HSE06 run on α-quartz GeO2, (Hf_{Ge}–Vac_{Ge}) defect complex, charge -1, spin 1/2, about C1 symmetry, nucleus: Ge with 4 O at 1.70 to 1.78 Å, 4.01 Å from the atom with the most spin (remark: the isotropic part lacks core polarization) finished: isotropic ⁷³Ge hyperfine constant = -0.65 MHz, ⁷³Ge dipolar hyperfine constant T (A∥ = a_iso + 2T) = -0.15 MHz
PBEsol on HSE06 geometries run on diamond-cubic Ge (Fd-3m), Cu on Ge's site, at the measured lattice, charge -1, spin 1, about C3v symmetry, nucleus: Ge with 4 Ge at 2.45 Å, 6.2 Å from the atom with the most spin, mean of 3 alike (remark: the ground state is unsure; probably depends on the cell's size; sensitive to the k-mesh; the isotropic part lacks core polarization) finished: isotropic ⁷³Ge hyperfine constant = -1.55 MHz, ⁷³Ge dipolar hyperfine constant T (A∥ = a_iso + 2T) = -0.52 MHz
r²SCAN on HSE06 geometries run on zinc-blende SiGe (F-43m), Se on Si's site, an ordered alloy, charge +1, spin 1/2, about Td symmetry, nucleus: Ge with 4 Si at 2.40 Å, 3.93 Å from the atom with the most spin, mean of 12 alike (remark: the isotropic part lacks core polarization) finished: isotropic ⁷³Ge hyperfine constant = -2.10 MHz, ⁷³Ge dipolar hyperfine constant T (A∥ = a_iso + 2T) = -0.12 MHz